Computed values

crystal; space group; case; functional; remark; result
hexagonal ordered Sn0.5Ge0.5; P6_3mc, #186; -; MACE-MPA-0 (machine-learned potential); -; volume 29 A^3/atom
orthorhombic Al2 Mn1; Fddd, #70; neutral Al vacancy, 24-atom supercell; HSE06; -; "DOS within ~0.4 eV of EF 0.435 states/eV per atom; spin polarization near the Fermi level -40.04 %; net magnetic moment of the simulation cell (spin only) 24.7 μB; maximum local spin moment 3.724 μB"
ZnGePAs; Cc; Te substituting for P, 1 in 8; r2SCAN; doubtful; substitution energy E_sub 1.2 eV
triclinic Cl1 Cu1 I1; P-1, #2; -; HSE06; doubtful: it includes the strain energy of another functional's geometry; ΔEf -0.4 eV per atom
tetragonal Sc1 W1(100); P4/nmm, #129; thickness t = 11.2 Å; r2SCAN; -; surface energy γ 2.3 J/m2
orthorhombic ordered AgZn2Al0.5Ga0.5Se4; Amm2, #38; -; PET-MAD-S 1.6 (machine-learned potential); -; volume 24 A^3/atom
rhombohedral Al1 Cu3 Ni1(11-20); R3m, #160; thickness t = 9.1 Å; r2SCAN; doubtful: it includes the strain energy of another functional's geometry; surface energy γ 1.5 J/m2
orthorhombic Cd2 Li3 Rb3 S6 Zn1; F222, #22; -; PBEsol; -; me* 0.24 m0
orthorhombic Pd1 Si1 Ti1(001); Pnma, #62; thickness t = 7.4 Å; r2SCAN; -; work function 4.0 eV
Y4Pd3Cu; Pmm2; neutral Cu-on-Y antisite (next to 2 Cu and 5 Pd), 32-atom cell, from the pure elements; r2SCAN; -; formation enthalpy 2.2 eV
orthorhombic Al1 Li1 Se4 Sn1; Imma, #74; -; SCAN; doubtful: it includes the strain energy of another functional's geometry; ΔEf -0.8 eV per atom
orthorhombic B6 Ti5; Cmmm, #65; Mo atom occupying a Ti lattice site (site 3 of 3), 1/20 substitution; HSE06; doubtful: the average over energy may be far from the value at the Fermi level itself, and can even change the other way; DOS within ~0.4 eV of EF 0.288 states/eV per atom
SrLaCuTe3; P-1; neutral La-on-Sr antisite, 36-atom cell; HSE06; -; "theoretical maximum gap around the Fermi energy 0.945 eV; theoretical HOMO-LUMO gap 0.000 eV"
FePd2Cu; I4/mmm; -; LDA; -; "DOS within ~0.2 eV of EF 0.570 states/eV per atom; average vF 4.001 10⁵ m/s; spin polarization near the Fermi level -51.27 %; maximum local spin moment 3.039 μB"
cubic Cr1 Ir1 Ti1 Zn1; F-43m, #216; -; MACE-MPA-0 (machine-learned potential); -; volume 14 A^3/atom
orthorhombic N1 Te1 Ti3; Cmcm, #63; neutral Te antisite on the Ti site (site 1 of 2), 30-atom supercell; HSEsol; -; DOS within ~0.4 eV of EF 0.472 states/eV per atom
Au4 Ca1 Sc1; -; (110)-oriented slab, ≈10-Å-thick layer; HISS; -; theoretical band-gap energy 0.0 eV
orthorhombic ordered Cd0.6Zn0.4S0.4Te0.6; Imm2, #44; -; LDA; -; me* 0.06 m0
trigonal P2 Ru1 Sc6; P31m, #157; neutral Sc vacancy (12-fold site), 27-atom supercell; HSE06; -; DOS within ~0.4 eV of EF 0.603 states/eV per atom
C40 CrSi2; -; Bi atom occupying a Si lattice site, 1/18 substitution; optB86b-vdW; -; "net magnetic moment of the simulation cell (spin only) 0.937 μB; maximum local spin moment 0.197 μB"
rhombohedral As2 Ga4 In3 P5; R3m, #160; Si atom occupying a Ga lattice site (site 3 of 4), 1/12 substitution; LDA; doubtful; "net magnetic moment of the simulation cell (spin only) 0.000 μB; maximum local spin moment 0.000 μB"
hexagonal Al1 Au1 Ti1(11-20); P6_3/mmc, #194; thickness t = 4.4 Å; HSE06; -; theoretical band-gap energy 0.0 eV
La5Pt2Sn; Fmmm; Sr substituting for La (3-fold site), 1 in 20; PBEsol; -; substitution energy E_sub 0.3 eV
rhombohedral Ag1 Cu3 Ni1(11-20); R3m, #160; thickness t = 6.5 Å; r2SCAN; -; work function 4.3 eV
Pt4Au4MgAg7; R3m; -; PBEsol; -; ΔE_mix vs. R-3m PtAuAg2 and R-3m PtAuMg2 -27.60 meV atom⁻¹
monoclinic Co1 Ni5 Rh4(100); C2/m, #12; thickness t = 12.8 Å; PBEsol; -; surface energy γ 2.7 J/m2
orthorhombic C1 Na1 Np1 O5(100); Pmn2_1, #31; thickness t = 4.9 Å; r2SCAN; -; electron affinity (EA) 2.5 eV
monoclinic La1 O2; C2/m, #12; Se atom occupying an O lattice site (5-fold site), 1/36 substitution; HSE06; -; "unit cell dimension a 6.870 Å; unit-cell edge length b 4.103 Å; length of lattice vector c 6.758 Å; average nearest-neighbor distance at the doped site 1.795 Å; relative change in volume per atom 2.206 %"
orthorhombic Na2 Ni1 O2; Cmc2_1, #36; neutral Ni vacancy, 30-atom supercell; PBEsol; -; "net magnetic moment of the simulation cell (spin only) 2 μB; maximum local spin moment 0.441 μB"
monoclinic ordered Na0.5Li0.5O; Cm, #8; -; PBEsol+D3; -; volume 10 A^3/atom
tetragonal Ga2 Mn1 Zn1; P4/mmm, #123; Al atom occupying a Zn lattice site, 1/8 substitution; PBEsol; doubtful; substitution energy E_sub 0.0 eV
beta-Ga2Se3; Cc; Co substituting for Ga (site 2 of 2), 1 in 12; LDA; doubtful: it includes the strain energy of another functional's geometry; substitution energy E_sub 2.4 eV